ωB97X-D3(BJ) run on the product complex of the gas-phase protolysis Hf(CH3O)4 + HBr → Hf(CH3O)3Br + CH3OH, singlet finished: H-O distance (bond that the reaction forms) = 0.97 Å, H-O Mayer bond order (bond that the reaction forms) = 0.93
ωB97X-D3(BJ) run on the gas-phase protolysis Cu(P(CH3)3)(acac) + HCOOH → Cu(P(CH3)3)(HCOO) + Hacac, Hacac: acetylacetone (enol), acac: acetylacetonate finished: H-O distance (new bond in the second product) = 1.01 Å, H-O Mayer bond order (new bond in the second product) = 0.86